Simulation summary

Task: estimate the PBEsol ΔSCF on r2SCAN+rVV10 geometries result for a surface Co atom (bonded to 9 Co, and to C of the adsorbate; 0.1 Å above the adsorbate-free surface's top heavy atom; one of 3 alike) beside reacted AlHMe2 (split into CH3Al (on Co), H (on Co) and CH3 (on Co)) on bare Co(0001) (coverage 1.19 per nm²) (remark: its lab check passed, but had no case like this; its calibration, in a metal, may not carry over; other products may be lower; about the mean of a spin-split line).
Answer: Co 2p3/2 core-level binding energy (CLBE, Fermi-level reference, aligned to one measured peak) 778.23 eV

Task: estimate the RPBE ΔSCF on r2SCAN+rVV10 geometries result for a surface Co atom (bonded to 7 Si, and to Cl of the adsorbate; 0.4 Å below the adsorbate-free surface's top heavy atom) beside intact adsorbed WOCl4 on clean CoSi2(111) with the surface stacking sequence Si/Co/Si (surface coverage 0.91 nm⁻²) (remark: its lab check passed, but had no case like this; partly dissociated, with a bond stretched by over 18%; its calibration, in a metal, may not carry over; at best metastable, as a reacted form is lower).
Answer: Co 2p3/2 core-level binding energy (CLBE, Fermi-level reference, aligned to one measured peak) 778.32 eV